DFT results

crystal  symmetry  theory  result
La6Sn2BiSe3  C2/m, No. 12  r2SCAN+rVV10  field gradient Vzz (Sn) 0.77 ×10²¹ V/m²; field gradient's asymmetry (Sn) 0.08; field gradient Vzz (Bi) 5.48 ×10²¹ V/m²; field gradient's asymmetry (Bi) 0.51; quadrupole coupling size (Bi) 55.9 MHz; highest NQR line (Bi) 9.11 MHz
RbCoTeO6  P312, No. 149  r2SCAN+U  field gradient Vzz (Rb) -6.53 ×10²¹ V/m²; field gradient's asymmetry (Rb) 0.00; quadrupole coupling size (Rb) 21.1 MHz; highest NQR line (Rb) 10.5 MHz; field gradient Vzz (Co) -15.8 ×10²¹ V/m²; field gradient's asymmetry (Co) 0.00
RhPtZn3Sn2  P63/mmc, No. 194  r2SCAN meta-GGA  field gradient Vzz (Rh) -3.19 ×10²¹ V/m²; field gradient's asymmetry (Rh) 0.00; field gradient Vzz (Sn) -7.56 ×10²¹ V/m²; field gradient's asymmetry (Sn) 0.00
Ca2Ir3PdSi4  P-4m2  r2SCAN meta-GGA  field gradient Vzz (Ca) 1.74 ×10²¹ V/m²; field gradient's asymmetry (Ca) 0.24; quadrupole coupling size (Ca) 1.72 MHz; highest NQR line (Ca) 0.365 MHz; field gradient Vzz (Pd) 6.55 ×10²¹ V/m²; field gradient's asymmetry (Pd) 0.00